[r²SCAN] Cu6MnNi5 (Immm, no. 71), P = 9 GPa: longest distance from Ni to its first shell of neighbours = 2.512 Å, change in volume = -4.419 %
[r²SCAN] As3Hf8Ni4P (Cm, no. 8), -0.75% (001) biaxial strain: longest distance from Ni to its first shell of neighbours = 3.027 Å, strain normal to the (001) plane = 0.661 %
[r²SCAN] NiPd2Sn4 (Cm), -1.5% biaxial strain in the (010) plane: longest distance from Ni to its first shell of neighbours = 2.803 Å, strain normal to the (010) plane = 1.761 %
[r²SCAN] Ni7PdSi8 (Cm, no. 8), +1% (010) biaxial strain: longest distance from Ni to its first shell of neighbours = 2.740 Å, strain normal to the (010) plane = -1.507 %
[r²SCAN] nickel digermanide (NiGe2) (C2/m, no. 12), +1.5% strain applied along the [100] axis: longest distance from Ni to its first shell of neighbours = 2.593 Å, mean transverse strain = -0.471 %
[r²SCAN] Co2MoNiSi5 (Cm, no. 8), +1% strain applied along the [001] axis: longest distance from Ni to its first shell of neighbours = 2.411 Å, mean transverse strain = -0.296 %
[r²SCAN] Zr3NiGe2Si2 (Pmm2): longest distance from Ni to its first shell of neighbours = 2.527 Å
[r2SCAN+rVV10] Ni10SnSiSe4 (Cmmm), -1.6% uniaxial strain along [001]: longest distance from Ni to its first shell of neighbours = 2.667 Å, mean transverse strain = 0.511 %